With HSE12s, we obtain for a sheet of In5Ga3Te4Se4 [Cm, no. 8] (2 ML) a computed minimum direct band gap of 1.379 eV. Calculations on the (1 0 0) surface plane of RaSr2F6 [I4/mmm, no. 139] (film thickness 8.4 Å) with HSE yield a computed minimum direct band gap of 7.096 eV. With HISS, we obtain for a sheet of CeH2P2O6 [P-3m1] (3 layers) a computed minimum direct band gap of 4.030 eV. With SOGGA, we obtain for the (010) surface of YbH2O2Cl [P21/m] (5.3 Å film) (remark: 4f levels left out) a computed minimum direct band gap of 4.303 eV. With HSE, we obtain for KAcSeTe [R3m, no. 160] a computed minimum direct band gap of 3.177 eV. Calculations on a (100) film of BaGaAlTe4 (approximately 8 Å thick, indexed in the ordered unit cell, with Se on the outermost Te sites) with HSEsol yield a computed minimum direct band gap of 2.750 eV. With HISS+SOC, we obtain for the (11-20) surface plane of ScAgTe2 [R3m, no. 160] (film thickness 8.4 Å) a computed minimum direct band gap of 2.086 eV. With HSE, we obtain for the (0 1 0) surface plane of K2HOBr [P21/m, no. 11] (film thickness 6.3 Å) a computed minimum direct band gap of 4.310 eV. Calculations on the (1 0 0) surface plane of Cs2PbF2Cl2 [I4/mmm, no. 139] (film thickness 7.3 Å) with r2SCAN+SOC yield a computed minimum direct band gap of 3.305 eV. With HISS, we obtain for the (010) surface of GaO [Immm] (7.9 Å film) a computed minimum direct band gap of 3.895 eV. Calculations on the (110) surface of Pb4Se3Te [P4/mmm] (12.4 Å film) with HSE yield a computed minimum direct band gap of 1.403 eV. With HSE, we obtain for the (1 0 0) surface plane of Rb2MgHF3 [Immm, no. 71] (film thickness 8.1 Å) a computed minimum direct band gap of 4.601 eV.